Computed values

We ran r2SCAN+D3(BJ) on magnesium vanadium iodide (Mg₂VI₆) (C2/m, #12) and found that its magnetic moment per atom is 0.3 Bohr magnetons per atom. When Fe5Sn (P2/m) is calculated with DFT-LDA, the magnetic moment per atom is 1.7 Bohr magnetons per atom. When americium monophosphide(001) surface (Fm-3m, #225) (11.2-Å-thick slab) is calculated with GGA-PBEsol, the magnetic moment per atom is 3.0 Bohr magnetons per atom. When the Mn-Fe-Pt-Ni compound Mn₂Fe₂PtNi (Amm2, #38) is calculated with HSE12s, the magnetic moment per atom is 2.5 Bohr magnetons per atom.